interstitial H near the Al<sub>2</sub>O<sub>3</sub>/As-terminated GaAs(001) interface, 8.8 Å into the GaAs from interface 1, the upper As-terminated (001) face of GaAs against Al2O3, bonded to 1 As + 1 Ga at charge +1, bonded to 1 Ga at charge -1 by DFT (r2SCAN) (remark: one site in one model; a metastable level in HSE06; the same calculation in HSE06 missed its lab check) → 0/-1 trap level above the GaAs valence band edge 0.20 eV